Calculated properties

At the LDA level, the (110) surface of CoCuAl2 (P4/mmm) (8.1 Å film) shows a magnetic moment per atom of 0.00 μB/atom.
At the vdW-DF level, the orthorhombic GeSnO₄(010) surface (Cmmm, no. 65) (6.6 Å thin film) shows an electron affinity (EA) of 6.31 eV.